DFT results

## InBiO₂, (10-10) thin film, ca. 9 Å thick, in the ordered crystal's own setting, outermost Bi sites occupied by As
DFT-HSE06 results
work function Φ: 4.46 eV